formula & case & method & remark & thermochemical reaction threshold ΔE(0 K) [eV] \\
\hline
the gas-phase dissociative ionization e⁻ + As(vinyl)2 → As(vinyl) + C2H3⁺ + 2 e⁻ & - & ωB97M-V//ωB97X-D3(BJ) & not checked against measurements & 11.54 \\
the gas-phase dissociative ionization e⁻ + Ta(O)H(OiPr)2 → Ta(O)H(OiPr)⁺ + OiPr + 2 e⁻ & - & PBE0-D3(BJ)//ωB97X-D3(BJ) & not checked against measurements & 12.54 \\
the gas-phase ion-pair formation e⁻ + CoF2(NH2) → CoF2⁻ + NH2⁺ + e⁻ & - & r2SCAN-D4//ωB97X-D3(BJ) & not checked against measurements & 11.13 \\
gas-phase dissociative electron attachment e⁻ + MoCl3(NEtMe) → MoCl2(NEtMe) + Cl⁻ & - & r2SCAN-D4//ωB97X-D3(BJ) & not checked against measurements & 0.05 \\
the gas-phase dissociative electron attachment e⁻ + C(OH) → C + OH⁻ & - & B2GP-PLYP-D3(BJ)//ωB97X-D3(BJ) & not checked against measurements & 3.71 \\
fragmentation of an isolated Co(CO)$_{2}$(NO)(N$_{2}$) molecule into Co(CO)(NO)(N$_{2}$)⁻ and CO upon electron attachment & - & B2GP-PLYP-D3(BJ)//ωB97X-D3(BJ) & not checked against measurements; the double hybrid and the other functionals disagree & 0.89 \\
loss of H⁻ from IrH$_{2}$Cl on gas-phase electron attachment to leave neutral IrHCl & - & CCSD(T)//ωB97X-D3(BJ) & not checked against measurements & 2.44 \\
gas-phase electron-impact dissociative ionization e + ZrF$_{4}$(OH$_{2}$) → ZrF$_{3}$(OH$_{2}$)⁺ + F + 2e & - & B2GP-PLYP-D3(BJ)//ωB97X-D3(BJ) & not checked against measurements & 12.98 \\
Br-loss channel forming WClBr⁻ in DEA to gaseous WClBr$_{2}$ & - & PBE0-D3(BJ)//ωB97X-D3(BJ) & not checked against measurements; a ground state's spin is unsure & 1.88 \\
gas-phase dissociative ionization e⁻ + MoCl3(PMe3)2 → MoCl3(PMe3)⁺ + PMe3 + 2 e⁻ & - & PBE0-D3(BJ)//ωB97X-D3(BJ) & not checked against measurements & 8.09 \\
the gas-phase ion-pair formation e⁻ + TeF2 → TeF⁺ + F⁻ + e⁻ & - & r2SCAN-D4//ωB97X-D3(BJ) & not checked against measurements & 9.47 \\
the gas-phase dissociative ionization e⁻ + HfOI2 → HfOI⁺ + I + 2 e⁻ & - & ωB97M-V//ωB97X-D3(BJ) & not checked against measurements & 11.04 \\
dissociative electron attachment to gas-phase Ga(O$_{2}$CH) giving O$_{2}$CH⁻ and Ga & - & ωB97M-V//ωB97X-D3(BJ) & not checked against measurements & 1.32 \\
Cl-loss channel forming HfF$_{2}$Cl⁻ in DEA to gaseous HfF$_{2}$Cl$_{2}$ & - & B2GP-PLYP-D3(BJ)//ωB97X-D3(BJ) & not checked against measurements & 4.00 \\
Cl⁺ fragment ion production via e⁻ + TaCl$_{4}$(NH$_{2}$) → TaCl$_{3}$(NH$_{2}$) + Cl⁺ + 2e⁻ in the gas phase & - & ωB97M-V//ωB97X-D3(BJ) & not checked against measurements & 16.82 \\
reaction HI(g) + e⁻ → I⁺(g) + H⁻(g) + e⁻ & - & PBE0-D3(BJ)//ωB97X-D3(BJ) & not checked against measurements & 12.71 \\
gas-phase ion-pair formation e⁻ + SiCl3(NHtBu) → SiCl3⁻ + NHtBu⁺ (rearranged) + e⁻ & - & PBE0-D3(BJ)//ωB97X-D3(BJ) & not checked against measurements & 6.43 \\
gas-phase dissociative ionization e⁻ + Me2SO → CH3S(O)CH2⁺ (rearranged) + H + 2 e⁻ & parent molecule: dimethyl sulfoxide & B2GP-PLYP-D3(BJ)//ωB97X-D3(BJ) & not checked against measurements & 11.46 \\
electron ionization of gaseous BF(NH$_{3}$) with neutral loss of BF to leave NH$_{3}$⁺ and 2 free electrons & - & CCSD(T)//ωB97X-D3(BJ) & not checked against measurements & 10.16 \\
gas-phase dissociative ionization e⁻ + MoO2Cl(OEt) → MoO2(OEt) + Cl⁺ + 2 e⁻ & - & CCSD(T)//ωB97X-D3(BJ) & not checked against measurements; some of this molecule's thresholds have a large triples correction & 17.18 \\
the gas-phase dissociative electron attachment e⁻ + C2F5COF → C2F5⁻ + FCO & parent molecule: pentafluoropropionyl fluoride & ωB97M-V//ωB97X-D3(BJ) & not checked against measurements & 1.80 \\
the gas-phase dissociative ionization e⁻ + Si(SiMe3)F3 → Si(SiMe3)F2⁺ + F + 2 e⁻ & - & ωB97M-V//ωB97X-D3(BJ) & not checked against measurements & 13.43 \\
electron-impact ion-pair formation from gas-phase SiH$_{3}$O giving SiH$_{3}$⁺ and O⁻ & parent molecule: siloxy radical & ωB97M-V//ωB97X-D3(BJ) & not checked against measurements & 11.16 \\
fragmentation of an isolated Mo(C$_{4}$H$_{6}$)(CO)$_{2}$ molecule into Mo(C$_{4}$H$_{6}$)(CO)⁻ and CO upon electron attachment & ligand: butadiene & r2SCAN-D4//ωB97X-D3(BJ) & not checked against measurements; a ground state's spin is unsure & 1.23 \\